{"formula": "the reaction HCOOH* → HCO* + OH* on Ru(0001) precovered with 1.3 dmpd per nm²", "case": "1.59 nm² cell, dmpd: 2,4-dimethylpentadienyl", "xc": "rev-vdW-DF2", "remark": "this method missed its lab check on clean surfaces' barriers; an adsorbed state may be short-lived", "E_a of the reverse step, with the products adsorbed apart as the reference [eV]": 0.71}
{"formula": "the reaction SiH3CH3* → CH3* + SiH3* on Ru/Si-terminated CsCl-type RuSi(110) precovered with 2.1 tmm per nm²", "case": "0.97 nm² cell, tmm: trimethylenemethane", "xc": "rev-vdW-DF2", "remark": "this method missed its lab check on clean surfaces' barriers; the surface itself rearranges", "E_a of the reverse step, with the products adsorbed apart as the reference [eV]": 1.71, "TS energy vs. gas-phase reactant [eV]": 0.55, "difference in gas-referenced transition-state energy between the covered and clean surfaces (covered − clean) [eV]": 0.81}
{"formula": "reaction H2O* + O* → 2 OH* on Ni-terminated δ-Ni2Si(100) (axes b < a < c) precovered with 15.3 Si per nm²", "case": "in-plane cell area 1.05 nm²", "xc": "optB88-vdW//rev-vdW-DF2", "remark": "the same calculation in rev-vdW-DF2 missed its lab check on clean surfaces' barriers; the top lies below the separated reactants or products", "E_a of the reverse step, with the products adsorbed apart as the reference [eV]": 0.15, "difference in gas-referenced transition-state energy between the covered and clean surfaces (covered − clean) [eV]": -1.54}
{"formula": "HCOOH(ads) → HCOO(ads) + H(ads) on Mo(110) at a N(CH3)2 precoverage of 4.5 nm⁻²", "case": "in-plane cell area 1.12 nm²", "xc": "optB88-vdW//rev-vdW-DF2", "remark": "the same calculation in rev-vdW-DF2 missed its lab check on clean surfaces' barriers; the layer rearranges into a higher form than its reference, and a lower one may exist; an adsorbed state may be short-lived; the barrier may be too high, as the path starts above the reactants' lowest state", "E_a of the reverse step, with the products adsorbed apart as the reference [eV]": 1.54}